Calculated properties

Task: estimate the BLYP result for the (010) surface of V4Cr3 (Cm) (4.3 Å film).
Answer: mean density of states in a window of roughly ±0.2 eV centred on EF 1.261 states/eV per atom

Q: What does HSE06 hybrid DFT give for a (10-10) slab of Gd1 Pd1 Tl1 (P-62m) (13.3 Å thick film)?
A: The mean density of states in a window of roughly ±0.2 eV centred on EF is 0.497 states/eV per atom, the spin polarization near EF is -4.20 % and the largest local spin magnetic moment μ_spin is 7.198 μ_B.

Task: estimate the rev-vdW-DF2 result for the (001) surface of orthorhombic NiGe (Pnma) (11.5 Å film).
Answer: mean density of states in a window of roughly ±0.2 eV centred on EF 0.463 states/eV per atom

Task: estimate the DFT (PBEsol) result for a (100) slab of Ba1 Ir1 Rh1 Sn2 (I-4m2) (6.7 Å thick film) (remark: doubtful).
Answer: mean density of states in a window of roughly ±0.2 eV centred on EF 0.506 states/eV per atom